According to PBE+D3(BJ), ScB3N4 [Pmm2] has a volume of 10.6 Å³ per atom.
According to DFT-PBEsol, the barium tin titanium oxide Ba2SnTiO6 [P4/mmm] (+1% biaxial strain in the (110) plane) (remark: doubtful) has an electron effective mass of 0.65 electron masses.